| compound | space group | system | functional | remark | result |
|---|---|---|---|---|---|
| ordered In0.5Al0.5P | P-4m2, tetragonal | tin substitutional on aluminum, with the pure elements as reservoirs | r²SCAN with HSE06 band edges | not checked against measurements | formation energy with Fermi level in mid gap 1.56 eV; most stable charge with Fermi level in mid gap 1 e |
| HfS2, P-3m1 phase, with 2.08% of S replaced by Br (6.2 × 10^20 cm^-3) | - | bulk layered crystal, periodic array of neutral dopants, at the undoped r2SCAN+rVV10 lattice, no spin-orbit coupling | TASK on r²SCAN+rVV10 geometries | not checked against measurements | number of free electrons per dopant 1 |
| dissociative attachment Mn(OH)(CH3COCHCOCH3) + e⁻ → Mn(OH) + CH3COCHCOCH3⁻ in the gas phase | - | acac: acetylacetonato | B2GP-PLYP-D3(BJ)//ωB97X-D3(BJ) | not checked against measurements | thermochemical threshold energy at 0 K 1.77 eV |
| TiSi2 | Fddd, orthorhombic | random substitution of silicon by zinc, 11.9 per 100 lattice sites, or 18% of the Si sites | r²SCAN on PBEsol geometries | - | density of states at the Fermi level 0.53 states/(eV atom) |
| fluorine transfer from adsorbed SiFI to the Si-terminated HfSi(210) surface (b < c < a setting) to form adsorbed SiI | - | - | rev-vdW-DF2 | this method missed its lab check | activation barrier from the adsorbed reactant 0.27 eV |
| In_Cd-doped wurtzite CdSe (P63mc, 6.25% of Cd sites, 1.1×10²¹ cm⁻³) | - | periodic array of neutral dopants, at the undoped r2SCAN+rVV10 lattice, no spin-orbit coupling | LAK on r²SCAN geometries | the same calculation in HSE06 missed its lab check | calculated change in the band gap (undoped host with as many electrons in jellium) -0.008 eV; rise of the absorption edge (undoped host with as many electrons in jellium) 1.495 eV; optical effective mass (undoped host with as many electrons in jellium) 0.472 m_e; unscreened plasma energy (undoped host with as many electrons in jellium) 1.79 eV |
| zero-bias MIM junction of FE Hf0.5Zr0.5O2(001) (Pca2_1) with Mo(110) on both sides | - | 8 cation planes thick, ordered alloy, bcc Mo strained to fit the film, single domain, polarization counted from cubic fluorite, with In in place of all the outermost cations and 1/2 O removed for each outermost cation at its top interface | PBEsol on r²SCAN+rVV10 geometries | not checked against measurements; an interface reacted | difference between the polarities in the two interfaces' mean electron barrier (polarized up minus down) -0.31 eV; energy difference between the polarities (polarized up minus down) -1.17 J/m² |
| Si | - | substitutional indium complexed with substitutional platinum, charge 0, spin 1/2, about Cs symmetry, nucleus: Si with 4 Si at 2.36 Å, 7.85 Å from the atom with the most spin, mean of 2 alike | DD-PBE0 on HSE06 geometries | - | net spin on the atom (in its Voronoi cell) 0.017 electrons |
| Nb3Al | Pm-3n, cubic | - | r²SCAN | not checked against measurements | bulk ballistic conductance per area at 300 K (along [010]) 0.964 ×10¹⁵ S/m² |
| short-circuited Ir/o-Hf0.5Zr0.5O2/Ir heterostructure (polar Pca2_1 phase, all layers (111)-oriented) | - | 6 cation planes thick, ordered alloy, fcc Ir strained to fit the film, abrupt single-domain model, polarization counted from cubic fluorite, with 1/2 O removed and 1/2 F added for each outermost cation at its top interface | r²SCAN+rVV10 | not checked against measurements | difference between the polarities in the two interfaces' mean electron barrier (polarized up minus down) 0.03 eV; energy difference between the polarities (polarized up minus down) -0.01 J/m²; voltage on the top electrode that makes both polarities equally stable (to first order) 0.01 V |
| wurtzite AlN | P63mc | Ca on Al's site, charge +1, spin 1, about Cs symmetry, nucleus: N with 4 Al at 1.85 to 1.90 Å, 2.82 Å from the atom with the most spin, mean of 2 alike | HSE | - | isotropic ¹⁴N hyperfine coupling a 1.61 MHz; axial ¹⁴N hyperfine coupling b (A∥ = a + 2b) 1.63 MHz; quadrupole coupling eQVzz/h of ¹⁴N 0.16 MHz; field-gradient asymmetry η 0.55; net spin on the atom (in its Voronoi cell) 0.057 electrons; net s spin on the atom (in its PAW sphere) 0.002 electrons |
| NbAl3 | I4/mmm | interstitial P, most stable site, P next to 5 Al and 3 Nb, host Al displaced off the lattice sites, P taken from PH3 with release of H2 | RPBE on rescaled r²SCAN geometries | not checked against measurements | solution energy (without zero-point energy) 4.02 eV; solution energy (with zero-point energy from r2SCAN) 3.86 eV |
| gas-phase reaction Si(CH3)2(N(CH3)2)2 + Si(NH2)(OSiH3)3 → Si(CH3)2(NH2)(N(CH3)2) + Si(OSiH3)3(N(CH3)2) | - | second reactant: a molecular model of an amino group on oxide; surface modeled: silicon oxynitride | PW6B95-D3(BJ)//ωB97X-D3(BJ) | not checked against measurements; part of the path wasn't followed, so the barrier may be higher | transition-state enthalpy at 298 K (relative to the separated reactants, singlet path) 84.2 kJ/mol |
| second TS in the oxidation of the Si-Ge linkage of the SiF3-Ge(SiH3)3 SiGe cluster by anionic HO2⁻ in aqueous solution | - | 3 further explicit waters, etchant at 1 mol/L, multistep oxidation; at this point: Ge-O forms, Si-Ge breaks, O-O breaks and H transfer | ωB97M-V/SMD//B3LYP-D4 | - | Si-Ge Wiberg bond order (bond to the leaving group) 0.54; intrinsic atomic orbital charge on the central Si 1.84 e; intrinsic atomic orbital charge on the leaving Ge -0.33 e |
| the aqueous cleavage of the Si-Si bond of Si(OH)F-Si on an edge of a ten-atom cage cut from silicon and capped with H, as on a (100) face (a cluster model of silicon) by OH⁻ with N(CH3)4⁺ | - | 3 further explicit waters, etchant at 1 mol/L, its parts already together, associative path | LC-ωPBE-D3(BJ)/SMD//B3LYP-D4 | this method missed its lab check | Gibbs energy barrier at 25 °C (largest rise from the reactants or any minimum reached first) 57.1 kJ/mol; log10 of the Eyring rate per bond in s⁻¹ (25 °C, 1 mol/L of preassociated etchant) 2.8 |
| reaction Ni(iPr-amd)2* → Ni(CH3CH(CH3)NC(CH2)NCH(CH3)CH3)(iPr-amd)* + H* on Ni/Si-terminated NiSi(111) precovered with 1.3 N(CH3)2 per nm² | - | 1.54 nm² cell, iPr-amd: N,N'-diisopropylacetamidinate | r²SCAN+rVV10//rev-vdW-DF2 | the same calculation in rev-vdW-DF2 missed its lab check on clean surfaces' barriers | energy of the transition state relative to the gas-phase reactant -2.02 eV; energy of the transition state less that on the clean surface, both relative to the gas 0.66 eV |
| one V atom on free-standing monolayer 1T-TiS2 with one S vacancy in the upper face | - | where it lands from below | r²SCAN+rVV10 | - | Bader charge of V 1.26 e; Hirshfeld moment of V 2.61 μB; net spin moment 1.01 μB; shortest V-S distance 2.30 Å |
| BN cluster model B(NH2)2–NHB(NH2)2 undergoing B–N bond cleavage by F⁻ (aq) | - | 3 further explicit waters, etchant at 1 mol/L, associative path | PBE0-D3(BJ)/SMD//B3LYP-D4 | this method missed its lab check | Gibbs energy barrier at 25 °C (largest rise from the reactants or any minimum reached first) 118.4 kJ/mol; log10 of the Eyring rate per bond in s⁻¹ (25 °C, 1 mol/L of etchant) -7.9 |
| Pt(111) slab with a p(2×2) array of O adatoms in threefold fcc positions (¼ monolayer) | - | O atom (in C9H9O3Ru; bonded to C; O-C 1.14 Å) of the adsorbed product of the step Ru(dmbd)(CO)3 → C9H9O3Ru* + H* (Ru(dmbd)(CO)3 dissociates at a C-H bond of one of the diene's methyls; dmbd = 2,3-dimethylbutadiene), coverage 0.94 per nm² | PBEsol ΔSCF on r²SCAN+rVV10 geometries | its lab check passed, but had no case like this; the program warned about the relaxation's electronic state; the product may have lower forms | core-level O 1s binding energy (from the Fermi level, calibrated to one measured line) 532.65 eV |
| B1 PbS | - | interstitial nitrogen atom, with the pure elements as reservoirs | rev-vdW-DF2 with HSE06 band edges | a lower state may be missing; not checked against measurements | formation energy with Fermi level in mid gap 2.51 eV; most stable charge with Fermi level in mid gap -1 e |
| Ge | - | substitutional tungsten, at the measured lattice, charge -1, spin 1/2, about D2d symmetry, nucleus: Ge with 4 Ge at 2.45 Å, 6.17 Å from the atom with the most spin, mean of 4 alike | PBEsol on HSE06 geometries | the isotropic part lacks core polarization | isotropic ⁷³Ge hyperfine coupling a -1.57 MHz; axial ⁷³Ge hyperfine coupling b (A∥ = a + 2b) -0.24 MHz |
| a-In-Ga-O (cation ratio In:Ga = 1:5) | - | Ga atom (bonded to 5 O; 3.74 Å from the defect) at interstitial H (charge +1; as a hydroxyl; nearest metals Ga at 2.4 Å, Ga at 2.5 Å, Ga at 2.7 Å, Ga at 2.7 Å and In at 3.5 Å) | LAK on r²SCAN geometries | such values missed their lab check; a learned potential made the glass; includes a lasting rearrangement of the glass | quadrupole coupling C_Q of ⁷¹Ga -23.2 MHz |
| antipolar Pbca phase of Hf0.5Zr0.5O2 with Sr substituted on 3.12% of the cation sites and 1.56% of the O sites vacant for charge compensation | - | clamped to the polar phase's (111) plane at 0% biaxial strain, in its own lowest orientation, one quasi-random Zr16Hf15SrO63 cell | r²SCAN+rVV10 | not checked against measurements | shortest edge of the pseudocubic cell 5.033 Å; middle edge of the pseudocubic cell 5.094 Å; longest edge of the pseudocubic cell 5.259 Å |
| reactant complex of the gas-phase protolysis MoO2(acac)2 + CH3CH(CH3)OH → MoO2(CH3CH(CH3)O)(acac) + Hacac | - | singlet; Hacac: acetylacetone (enol), acac: acetylacetonate | ωB97X-D3(BJ) | - | entropy at 298 K and 1 bar relative to the separated reactants -175.7 J/(mol K); total Hirshfeld charge on the first reactant's atoms 0.07 e |